Computed values

r2SCAN+rVV10 run on Br4 Cs1 Pr1 [P4/nbm, #125] finished: mean electron effective mass = 1.13 m_e
r2SCAN, without spin-orbit coupling, over all directions run on ordered Cd0.8Zn0.2S [R3m, #160] finished: mean electron effective mass = 0.17 m_e
HSE06 with spin-orbit coupling where it matters, over all directions run on BaGeSiO5 [P21/c], carriers: electrons finished: mean electron effective mass = 0.49 m_e
r2SCAN+U, without spin-orbit coupling, over all directions run on Ge1 Mg35 Mn4 O40 [Cm, #8] finished: mean electron effective mass = 15.63 m_e
r2SCAN+rVV10, without spin-orbit coupling, over all directions run on As17 H17 S23 [P1, #1] finished: mean electron effective mass = 2.21 m_e
r2SCAN+rVV10 run on Ag1 Cs2 F6 Y1 [Fm-3m, #225] finished: mean electron effective mass = 0.53 m_e
r2SCAN, without spin-orbit coupling, over all directions run on ordered Mg0.5Zn0.5O [I41/amd, #141] finished: mean electron effective mass = 0.31 m_e
HSE06 with spin-orbit coupling where it matters, over all directions run on Ga1 In1 O3 [Pnma, #62] finished: mean electron effective mass = 0.26 m_e
r2SCAN+rVV10 run on La6 O12 W1 [R-3, #148] finished: mean electron effective mass = 11.20 m_e
HSE06 with spin-orbit coupling where it matters, over all directions run on delafossite AgScO2 [R-3m] finished: mean electron effective mass = 0.62 m_e
HSE06 with spin-orbit coupling where it matters, over all directions run on CaGaAl3O7 [C2], carriers: electrons finished: mean electron effective mass = 0.44 m_e
HSE06 with spin-orbit coupling where it matters, over all directions run on ordered Ba0.25Sr0.75TiO3 [I4mm, #107] finished: mean electron effective mass = 0.64 m_e
r2SCAN meta-GGA run on SiC (silicon carbide) [Aem2, #39] finished: mean electron effective mass = 0.38 m_e; vs experimental value: SiC (phase not stated): electron mass = 0.6 m_e
r2SCAN, without spin-orbit coupling, over all directions run on 2H-copper scandium oxide finished: mean electron effective mass = 1.16 m_e
HSE06 with spin-orbit coupling where it matters, over all directions run on Nd4 O5 Te1 [P-3m1, #164] (remark: without spin-orbit coupling) finished: mean electron effective mass = 0.65 m_e
r2SCAN+rVV10 run on Ba4 F2 Hf3 O9 [P4/nmm, #129] finished: mean electron effective mass = 2.02 m_e
r2SCAN, over all directions run on As1 Li1 Pt1 S2 [P21, #4] finished: mean electron effective mass = 0.56 m_e
r2SCAN+rVV10 run on Bi1 O6 Sb1 Ti1 [P312, #149] finished: mean electron effective mass = 1.01 m_e
r2SCAN+rVV10 run on Pb3Zr2TiO9 [P3m1] finished: mean electron effective mass = 1.86 m_e
r2SCAN, without spin-orbit coupling, over all directions run on BaSiO3 [P63/mmc] finished: mean electron effective mass = 0.76 m_e
HSE06 with spin-orbit coupling where it matters, over all directions run on Ga1 O6 Sn1 Ta1 [P42nm, #102] finished: mean electron effective mass = 0.65 m_e
r2SCAN, over all directions run on BaSr2As2S6 [Cc] finished: mean electron effective mass = 2.22 m_e
r2SCAN+rVV10, without spin-orbit coupling, over all directions run on Ag1 Se7 Si1 Y3 [R3, #146] finished: mean electron effective mass = 0.76 m_e
r2SCAN+rVV10 run on GaAsO4 (gallium arsenate) [P21/c, #14] finished: mean electron effective mass = 0.30 m_e